Calculated properties

Within Boltzmann equation in r²SCAN, Cd2Zn2TeSe3 [C2] is found to have a wave-like tunneling fraction of the lattice thermal conductivity at 300 K from the Boltzmann transport equation with r2SCAN of 1.98 %, a κL anisotropy (max/min) at 300 K from the r²SCAN phonon BTE of 1.04, a worst-direction phonon thermal conductivity kph at 300 K (Boltzmann transport, r2SCAN) of 5.01 W/m·K, a mean phonon Γ/ω at 300 K (r2SCAN BTE) of 1.75 % and a directionally averaged lattice contribution to the thermal conductivity at 300 K (DFT, r2SCAN) of 5.1 W/m·K.

SrMg2As2O8 [R-3] was studied in Boltzmann equation in r²SCAN, where its wave-like tunneling fraction of the lattice thermal conductivity at 300 K from the Boltzmann transport equation with r2SCAN equals 27.92 %, its κL anisotropy (max/min) at 300 K from the r²SCAN phonon BTE equals 1.92, its worst-direction phonon thermal conductivity kph at 300 K (Boltzmann transport, r2SCAN) equals 1.05 W/m·K, its mean phonon Γ/ω at 300 K (r2SCAN BTE) equals 5.30 % and its directionally averaged lattice contribution to the thermal conductivity at 300 K (DFT, r2SCAN) equals 1.69 W/m·K.

Within Boltzmann equation in r²SCAN+rVV10, Zn3TeSe2 [Cc] is found to have a wave-like tunneling fraction of the lattice thermal conductivity at 300 K from the Boltzmann transport equation with r2SCAN of 1.73 %, a κL anisotropy (max/min) at 300 K from the r²SCAN phonon BTE of 1.15, a worst-direction phonon thermal conductivity kph at 300 K (Boltzmann transport, r2SCAN) of 10.34 W/m·K, a mean phonon Γ/ω at 300 K (r2SCAN BTE) of 1.02 % and a Tr(κL)/3 at 300 K from DFT (r2SCAN) and the Boltzmann transport equation of 11.22 W/m·K.

MnMg3Te4 [P-4m2] was studied in Boltzmann equation in r²SCAN, where its wave-like tunneling fraction of the lattice thermal conductivity at 300 K from the Boltzmann transport equation with r2SCAN equals 1.00 % and its average frequency-normalised phonon broadening at 300 K at the r2SCAN level equals 0.9 %.